First-principles data

[r2SCAN+rVV10] Ag (111)/Si₃N₄ (0001) (β-silicon nitride structure) stack: interfacial distance = 2.07 Å
[r2SCAN+rVV10] Cu (111)/C (111) (diamond structure) stack: interfacial distance = 2.01 Å